compound; space group; method; formation energy [eV/atom]
Cd4SSeTe2; Pmm2; PET-OMat-S (machine-learned potential); -0.36